First-principles data

TaNbN2 in Fdd2 by GGA-PBEsol → ρ 12.00 g/cm^3, average distance from each atom to its closest neighbor 2.187 Å, a-axis length 10.23 Å, unit cell dimension b 11.07 Å, cell parameter along the c axis 5.904 Å
Sr2Ti2O3Se3 in Cmmm, No. 65 by GGA-PBE → a-axis length 7.593 Å, unit cell dimension b 9.461 Å, cell parameter along the c axis 5.215 Å, ρ 4.928 g/cm^3, average distance from each atom to its closest neighbor 2.369 Å, shortest O–X distance (X in the first shell) 1.942 Å